Computed values

Calculations on Au3Zn4 (Immm, No. 71) with r2SCAN yield a bandgap calculated with spin–orbit coupling (SOC) of 0.00 eV.
Calculations on C8H8Cl2N2 (P21/c) with r2SCAN+rVV10 shifted to the HSE06 gap yield a refractive index n at 589 nm for polarisation normal to (100) of 1.62, a real part of the refractive index for E ∥ c at 589 nm of 1.89 and a real part of the refractive index for E ∥ b at 589 nm of 2.00.
With r2SCAN, we obtain for Zr3Si2 (P4/mbm) a real relative permittivity (n² − k²) at 633 nm of 2.8 and an absorptive part ε_2 of the complex permittivity for 633 nm light of 19.
Calculations on NiSc6Se5 (C2/m, No. 12) with r2SCAN yield a mean Bader basin volume V_Bader of Ni of 27.3 Å^3, a mean Bader basin volume V_Bader of Sc of 11.5 Å^3 and a mean Bader basin volume V_Bader of Se of 29.7 Å^3.
Calculations on InGa3Sn3 (R-3, No. 148) with r2SCAN yield a hyperbolic spectral bandwidth Δ(ħω) of 0.00 eV and an average interband ε₂ between 800 and 2500 nm of 99.
Calculations on K2CrP2S7 (C2/m, No. 12) with r2SCAN+rVV10 yield an occupied S 3p band centre relative to the VBM of -2.51 eV.
Calculations on MgPd3Zn2 (P4/mmm, No. 123) with r2SCAN yield an absorptive part of the interband relative permittivity at 3 eV of 8.0 and an absorptive part of the interband relative permittivity at 5 eV of 6.1.
Calculations on Na3Ag3ZnCl8 (R-3m) with r2SCAN yield a cell volume per atom of 22.7 Å³/atom.
Calculations on CaPd3P (P4/nmm, No. 129) with r2SCAN yield a Ca 3d PDOS at E_F (states/eV/Ca atom) of 0.099, a Pd 4d PDOS at E_F (states/eV/Pd atom) of 0.37 and a P 3p PDOS at E_F (states/eV/P atom) of 0.67.
Calculations on U2PS (R-3m, No. 166) with r2SCAN yield a reflectivity for light of wavelength 450 nm of 29 %, a reflectivity for light of wavelength 550 nm of 30 %, a reflectivity for light of wavelength 633 nm of 37 % and a reflectivity for light of wavelength 650 nm of 38 %.
With r2SCAN, we obtain for La3AgGa (Cmcm) a site-projected magnetic moment of Ga of -0.05 μ_B.
Calculations on La8PtAu2 (C2/m) with r2SCAN (remark: metallic, and in good metals electrons carry most of the heat) yield a bulk modulus divided by modulus of rigidity of 2.71, a speed of longitudinal sound waves of 2.73 km s⁻¹, a transverse acoustic velocity of 1.36 km s⁻¹, an average speed of sound of 1.52 km s⁻¹, a θ_Debye of 144 K and a theoretical minimum κ_L of 0.31 W/m-K.